Si₃Ge:In (P-4m2, [In] = 3.8×10²⁰ cm⁻³, 1.04% of Si sites), ordered alloy, periodic array of neutral dopants, site beside 2 Si and 2 Ge, at the undoped r2SCAN lattice, site symmetry mm2, no spin-orbit coupling / LAK on r2SCAN geometries (remark: not checked against measurements; another form is close in energy, and other methods may prefer it) / energy of the conduction valley at 0.33 of the way from Γ to Z relative to the band edge (undoped host) 0.156 eV / change on doping in the energy of the conduction valley at 0.33 of the way from Γ to Z relative to the band edge 0.005 eV